Simulation summary

Task: estimate the PBEsol result for MoRu2Al (P4/mmm) (remark: without LO-TO splitting).
Answer: top zone-centre optical mode 351 cm⁻¹

Task: estimate the PBEsol result for monoclinic In5Ag12Au2 (C2/m) (remark: without LO-TO splitting).
Answer: top zone-centre optical mode 179 cm⁻¹

Q: What does LDA give for rhombohedral Ag2AuSr (R3m) (remark: without LO-TO splitting)?
A: The top zone-centre optical mode is 182 cm⁻¹.

Task: estimate the MACE-MPA-0 (machine-learned potential) result for FeRh2Co (I-4m2) (remark: without LO-TO splitting).
Answer: top zone-centre optical mode 200 cm⁻¹

Task: estimate the PBEsol result for tetragonal Zn5Hf4Mg (P4/mmm) (remark: without LO-TO splitting).
Answer: top zone-centre optical mode 259 cm⁻¹

Task: estimate the EAM (force field) result for CoPt3Cu3 (R3m) (remark: without LO-TO splitting).
Answer: top zone-centre optical mode 275 cm⁻¹

Q: What does PET-OMat-S (machine-learned potential) give for TiCoNi2Si2 (P21/m) (remark: without LO-TO splitting)?
A: The top zone-centre optical mode is 434 cm⁻¹.

Task: estimate the PET-OMat-S (machine-learned potential) result for monoclinic Mo3Nb2 (C2/m) (remark: without LO-TO splitting).
Answer: top zone-centre optical mode 243 cm⁻¹